formula  space group  theory  remark  result
tetragonal BiKFr2H2F4  I4/mmm, #139  PET-MAD-S 1.6 (machine-learned potential)  -  K0 26 GPa
orthorhombic NbTa  Cmmm, #65  PBEsol  -  lattice parameter a 3.272 Å; cell length b 4.648 Å; cell parameter along the c axis 4.632 Å; density 12.91 g cm⁻³; mean NN distance 2.835 Å
tetragonal WTaGe  P4/nmm, #129  PET-OMAD-S (machine-learned potential)  without LO-TO splitting  highest optical phonon frequency at Γ 250 cm^-1
orthorhombic Hg3Se2Te  C222, #21  Stillinger-Weber (force field)  -  G_VRH 16.96 GPa; E_VRH 45.53 GPa; Poisson's ratio νH in the Hill approximation 0.342; longitudinal acoustic velocity (polycrystalline average) 2.936 km s⁻¹; speed of sound (shear waves, polycrystal) 1.437 km s⁻¹; θD from the mean sound velocity 154.8 K